DFT results

Crystal; Symmetry; Case; Theory; Change in the cell's net magnetic moment due to a single silver interstitial [Bohr magnetons]
Ba2Mg(AsO4)2; No. 14; point defect Ag_i; DFT-r2SCAN; 0.00